Computed values

At the r²SCAN ΔSCF on r²SCAN+rVV10 geometries level, a C atom (in C7H6O; bonded to H, O and C, and to Si of the surface) of reacted benzaldehyde (inserted into a surface Si-Si bond) on OH/H-terminated Si(100)-(2×1) (one of each per dimer, all OH on the same side of the dimer row) (areal coverage of 0.85 per square nanometer) (remark: not checked against measurements; other products may be lower) shows a core-level C 1s binding-energy shift (relative to C bonded to H, O and C in gaseous benzaldehyde) of -2.86 eV, an initial-state part of the C 1s shift (relative to C bonded to H, O and C in gaseous benzaldehyde) of -0.56 eV and a final-state (screening) part of the C 1s shift (relative to C bonded to H, O and C in gaseous benzaldehyde) of -2.30 eV. At the RPBE//r²SCAN+rVV10 level, the reaction Zn(Me2amd)2* → Zn vacancy + Zn(Me2amd)2(g) (Me2amd = N,N'-dimethylacetamidinate) at a top Zn atom (originally bonded to 5 F) on ZnF$_2$ (110) surface (1.65 nm² slab cell) (remark: not checked against measurements; a state may be metastable) shows an energy cost of releasing the etch product from the surface into the gas phase of -0.03 eV. At the rev-vdW-DF2 level, the dissociation step AlH(N(CH$_3$)$_2$)(ad) → AlH(ad) + N(CH$_3$)$_2$(ad) on the Al-terminated Al$_3$Ti(110) slab (remark: this method missed its lab check) shows an activation energy from the adsorbed reactant of 0.83 eV. At the r²SCAN ΔSCF on r²SCAN+rVV10 geometries level, a Zr atom (bonded to 4 Cl, and to O of the surface) of intact adsorbed ZrCl4 on bare MgO(100) (coverage 0.71 per nm²) (remark: not checked against measurements; a bond of the surface opens; less sure for a transition metal in a compound) shows a Zr 3d5/2 BE shift, initial-state part (reference: Zr bonded to 4 Cl in gas-phase ZrCl$_4$) of -1.38 eV. According to r2SCAN, substitutional zinc on the carbon site in 3C-silicon carbide (relaxed off-site Zn, interstitial–vacancy-like configuration, defect charge +4) has a zinc–carbon separation (3 closest C atoms neighbouring Zn or its initial position) of 2.15 angstrom, a Zn–C bond-stretching force constant k (3 closest C among the neighbours of Zn and of its original site) of 3.7 eV/Å², a zinc–silicon separation (3 closest Si atoms neighbouring Zn or its initial position) of 2.27 angstrom, a Zn–Si bond-stretching force constant k (3 closest Si among the neighbours of Zn and of its original site) of 8.1 eV/Å², a zinc–silicon separation for the 4th closest Si in the combined coordination environment of Zn and its unrelaxed site of 3.41 angstrom and a Zn–Si bond-stretching force constant (4th closest Si atom among the neighbours of Zn and of its original site) of -0.2 eV/Å². At the ωB97M-V//ωB97X-D3(BJ) level, the gas-phase reaction Ga(GeH$_3$)Cl$_2$⁺ → Ga(GeH$_3$)Cl⁺ (rearranged) + Cl (remark: not checked against measurements) shows an energy of dissociation at 0 K of 0.85 eV. According to DD-PBE0 on HSE06 geometries, substitutional aluminum on the zinc site adjacent to substitutional nitrogen on the oxygen site in monoclinic InGaZnO$_4$ (IGZO) [No. 10] (Ga and Zn arranged in rows, defect charge +1, total spin 1/2, O position surrounded by 2 Ga and 2 Zn at an average distance of 2.03 Å, approximate point group Cs) has an integrated spin density summed over all Al sites of -0.01 electrons, an integrated spin density summed over all Ga sites of -0.01 electrons, an integrated spin density summed over all In sites of 0.00 electrons, an integrated spin density summed over all N sites of 0.84 electrons, an integrated spin density summed over all O sites of 0.16 electrons and an integrated spin density summed over all Zn sites of 0.02 electrons. At the r²SCAN+rVV10 level, polar o-ZrO$_2$ with 3.12% of the cations replaced by Mg and 1.56% of the O sites left vacant as compensation (biaxially strained (-1%) (001) film, single Zr$_{31}$MgO$_{63}$ SQS, coherent polarization reversal through the tetragonal structure) (remark: this method missed its lab check; real films switch at far lower fields) shows an ideal coercive field from the steepest point of the switching energy profile, forward of 8.8 MV/cm and an intrinsic coercive field for backward switching, from the steepest slope of the energy path of 7.2 MV/cm. According to PBE0-D3(BJ)//ωB97X-D3(BJ), the gas-phase dissociative ionization e⁻ + SiHMe(OEt)2 → SiH(OEt)2 + CH3⁺ + 2 e⁻ (remark: not checked against measurements) has a thermodynamic energy threshold E$_{thr}$ at 0 K of 13.88 eV. At the r²SCAN-D4/SMD//B3LYP-D4 with 12 explicit outer waters level, the aqueous equilibrium [Zr(O2)(OH)2(H2O)2] ⇌ [Zr(O2)(OH)3(H2O)]⁻ + H⁺ (ligand, in any protonation state: peroxide) (remark: the same calculation in ωB97M-V/SMD missed its lab check; the method's mean absolute error on like measurements is 2.6 log units) shows a pK_a at 25 °C of 2.3. At the transition-state theory on optB88-vdW//r²SCAN+rVV10 level, trimethoxy(phenyl)silane adsorbed on clean TiN(100) (surface cell area 1.16 nm², p = 10 Pa) (remark: not checked against measurements; crowded by its periodic images) shows a log₁₀ of the equilibrium fractional surface coverage of the undissociated molecule at 250 °C, reactions excluded of 0.0. At the LAK on r²SCAN geometries level, an O atom (bonded to 2 In and 1 Ga; 3.83 Å from the defect) at interstitial H (charge -1; as H on metal; nearest metals In at 1.9 Å, In at 2.0 Å, Ga at 2.8 Å, In at 3.0 Å and In at 3.1 Å) in amorphous multicomponent oxide with In, Ga and Zn cations in a mole ratio of 4:1:1 (remark: such values missed their lab check; a learned potential made the glass; usually not the lowest form at this charge) shows a ¹⁷O quadrupolar coupling constant C_Q of 4.95 MHz.